Simulation summary

Crystal	Symmetry	Theory	Magnetic moment per atom [μB/atom]
Ag₄Au₃	Immm, no. 71	revTPSS	0.0
AuCdSn	F4̄3m, no. 216	DFT-r2SCAN	0.0
Ti₄CN₃	R3̄m, no. 166	r2SCAN+rVV10	0.0
Hf2RuAl3	P63/mmc	DFT-PBEsol	0.0
Sc₂IrIn	P4/mmm, no. 123	DFT-r2SCAN	0.0
FePS	P2₁/c, no. 14	DFT-r2SCAN	0.0
MgCdGa₄S₈	P4̄, no. 81	r2SCANh	0.0
TaGa	Cmcm, no. 63	DFT-r2SCAN	0.0